Task: estimate the r2SCAN+rVV10 result for a (0 1 0) slab of Mg2 Mn1 N2 (Immm).
Answer: ionization energy 3.8 eV

Q: What does DFT-r2SCAN give for a neutral Ni vacancy in Ni2Pd4GaSi5 (Pmn21)?
A: The total magnetic moment change ΔM upon vacancy formation is 0.00 μ_B.

Q: What does r2SCAN+U+rVV10 give for the (110) surface of Ti2VO6 (P42/mnm)?
A: The γ_surf is 1.0 J/m^2.

Q: What does DFT-r2SCAN give for Ca1 Co1 Ru1 Si2 (P4/nmm)?
A: The average volume per atom is 16 Å³/atom.

Task: estimate the DFT-r2SCAN result for a (10-12) slab of O1 Ti3 (P6_3/mmc).
Answer: work function 3.9 eV

Q: What does r2SCAN+U give for Bi2 Mg14 O21 Th2 (C2/m)?
A: The total magnetic moment per atom is 0.0 μB per atom.

Task: estimate the DFT-r2SCAN result for a (0001) slab of Hf3 N1 Si3 Ta2 (P6_3/mcm).
Answer: γ_surf 2.5 J/m^2

Task: estimate the r2SCAN+rVV10 result for Al1 As1 Be1 Ga1 Sb1 Te2 Zn1 (R3m).
Answer: shear modulus G 35 GPa and Young modulus 88 GPa

Q: What does r2SCAN+U give for sodium cuprate(III) (C2/m)?
A: The shear modulus G is 38 GPa and the Young modulus is 97 GPa.

Task: estimate the derived from a search for surface states (r2SCAN) result for O9 Si4 Sr1 (C2).
Answer: fraction of the bulk semilocal band gap retained at the surface 95 %

Q: What does r2SCAN+rVV10 give for tellurium dioxide (C2/c)?
A: The formation energy per atom is -1.1 eV/atom.
Measurements on TeO2 (P41212) find a formation enthalpy of -77.58 kcal/mol, or -1.121 eV/atom (291 K).

Q: What does DFT-r2SCAN give for a (1 1 0) slab of As1 Co3 Ga1 Si1 Ta3 (P2_12_12_1) (spin-unpolarized)?
A: The γ_surf is 2.5 J/m^2.

Task: estimate the DFT-r2SCAN result for B4 C6 Ta7 (C2/m) (spin-unpolarized).
Answer: formation energy per atom -0.6 eV/atom

Q: What does DFT-r2SCAN give for Ba1 C3 La2 Si6 W6 (P4/mmm)?
A: The total magnetic moment per atom is 0.0 μB per atom.

Q: What does DFT-r2SCAN give for a (3 2 1) slab of C3 Ta2 (I-43d) (remark: perhaps lowered by a distortion)?
A: The γ_surf is 1.1 J/m^2.

Task: estimate the DFT-r2SCAN result for B40 Cl1 H2 Li8 Ti16 (R-3m).
Answer: formation energy per atom -0.9 eV/atom